Simulation summary

ScCu5 (No. 216) by HSE (remark: doubtful: it includes the strain energy of another functional's geometry) => heat of formation -0.14 eV atom⁻¹